CdPb2S3 in Immm by DFT (PBEsol) => calculated band gap 0.4 eV
Ag2O3 in Fdd2 by GW (G0W0@r2SCAN) => calculated band gap 1.2 eV
BaSrGa6Al2 in P4mm, 1 + 1 superlattice by vdW-DF => calculated band gap 0.0 eV
FeCoZnSi in P4/mmm, 1 + 1 superlattice by MS1 => calculated band gap 0.0 eV
CdCo2In2MgNi2 in P-4m2, (1,1) superlattice by PBEsol+DMFT => calculated band gap 0.0 eV
Mo2FeCoIr4 in Pmmm, 1 + 1 superlattice by DFT (r2SCAN) => calculated band gap 0.0 eV
CoIn2 in I4/mcm by HISS (remark: doubtful) => calculated band gap 0.0 eV
Y3ZrRh4 in P4/mmm by optB88-vdW => calculated band gap 0.0 eV